DFT results

1. Lu₃Zr (space group I4/mmm, no. 139), (112) face: PBE E_vac − EF 3.65 eV
2. silver metasilicate (space group P2₁2₁2₁, no. 19): r2SCAN+rVV10 density 6.11 g cm⁻³, decomposition energy ΔEd (compound minus competing phases) 9 meV atom⁻¹, E_coh per atom 4.88 eV/atom [experiment: density 6070 kg/m³, or 6.07 g/cm³ (orthorhombic)]